formula & case & functional & remark & bond length O-Zr [Å] & bond length O-Zr (to the adsorbate) [Å] \\
\hline
hydroxylated (-111) surface of monoclinic ZrO2 with 4.5 bridging OH groups per nm² & surface O atom (bonded to Zr, and to Zr of the adsorbate; 0.6 Å above the adsorbate-free surface's top heavy atom; one of 2 alike) beside the adsorbed product of the step O-H* + (O)2Zr(NMe2)2* → (O)3Zr(NMe2)* + HNMe2 (earlier: Zr(NMe2)4 binds at O-H and loses NMe2 as HNMe2, then the grafted group loses NMe2 as HNMe2 to another O-H), adsorbed at an areal density of 0.75/nm² & r²SCAN+rVV10 & the product may have lower forms & 2.03 & 1.90 \\